Simulation summary

Formula	Symmetry	Case	Method	Calculated band gap [eV]
RbCuF₆	R3̄m	-	PBEsol+DMFT	2.45
NbMoW₅	Cm	-	LDA	0.00
MnFeGe	Pmmn	+2.4% biaxial strain in the (001) plane, other dimensions held	HSE06	0.00
SmPt2Zn2	P4/mmm	+0.8% biaxial strain in the (110) plane	HSE06	0.00
C₁₂H₄N₂S₂	P1̄	-	rVV10	0.34
La₂Ir₃PdSi₄	P4̄m2	-	PBEsol	0.00
C₁₀H₉BrClNO₂	P2₁	-	r2SCAN+D3(BJ)	4.17
α-CO	-	-	DD-r2SCANH	12.58
Al3B4Sb5As2	Imm2	-	AM05	0.00
MgAu2SnS4	P-42m	-	r2SCAN0	1.47
Pb₄Ge₃Sn	Cmm2	biaxially strained by +1% in the (100) plane	optPBE-vdW	0.00
Sr4Hf3O10	I4/mmm	+1% biaxial strain in the (110) plane	mBJ	5.17